Simulation summary

At the r²SCAN level, Co<sub>2</sub>Mn<sub>3</sub>Ge<sub>5</sub> (Pmmm) shows a calculated E<sub>g</sub> of 0.0 eV.

According to HSE, Ac<sub>2</sub>RaO<sub>4</sub> (Pnma) has a calculated E<sub>g</sub> of 4.5 eV.